First-principles data

Calculations on InNi6Sc8Sn [P2/m, no. 10] with HSEsol+SOC (remark: doubtful: the cell and its end members may not have kept one structure) yield an energy relative to the composition-weighted average of Sc4Ni3In and Sc4Ni3Sn in their R-3m forms of -1.074 meV atom⁻¹.